Na5LiF6 (C2/m) by DFT (PBE) (remark: doubtful) -> orientationally averaged effective hole mass (harmonic average) 2.574 m_e
8H-carborundum, -0.75% (0001) biaxial strain by Tersoff (force field) -> energy relative to the unstrained structure 2.181 meV atom⁻¹, average in-plane stress (tensile positive) -4.567 GPa